Simulation summary

r2SCAN run on WMoCrC3 [P3m1], (11-20) surface, 5.7 Å film finished: work function Φ = 4.44 eV
HISS run on Ir5W4Mg [P4/mmm, #123], (110) surface, 5.9 Å film finished: work function Φ = 4.85 eV
PBEsol run on Sn2InPdBa [I4mm, #107], (100) surface, 9.7 Å film finished: work function Φ = 3.64 eV
r2SCAN run on AlNi2Pt6, thin film exposing the (001) face, about 8 Å thick (on the ordered crystal's own axes) (remark: doubtful) finished: work function Φ = 5.20 eV
PBEsol run on SnBa3Cl2, thin film exposing the (010) face, about 10 Å thick (on the ordered crystal's own axes) finished: work function Φ = 2.38 eV
HSE06 run on Hf3Te [I-4, #82], (110) surface, 7.9 Å film finished: work function Φ = 3.84 eV
optB88-vdW run on NiPtCoSi3 [R3m, #160], (11-20) surface, 7.4 Å film (remark: doubtful: the cells may differ in a second way, such as a distortion that only some of them made, so their differences needn't come from the stated change) finished: work function Φ = 4.87 eV
optB88-vdW run on PdCo4 [R-3m, #166], (10-11) surface, 6.6 Å film finished: work function Φ = 4.54 eV
PBEsol+SOC run on Mn4UP2 [P42/mnm, #136], (001) surface, 7.1 Å film (remark: doubtful) finished: work function Φ = 3.95 eV
r2SCAN run on FeNb8 [Fmmm, #69], (001) surface, 20.5 Å film finished: work function Φ = 4.63 eV
HISS run on SnAuPd4 [C2/m, #12], (110) surface, 14.2 Å film finished: work function Φ = 4.73 eV
PBEsol run on CrMo2 [P-3m1, #164], (0001) surface, 10.6 Å film finished: work function Φ = 3.97 eV